[r2SCAN+rVV10] monoclinic PdNiO4 (P2/c): volume = 9.4 Å^3/atom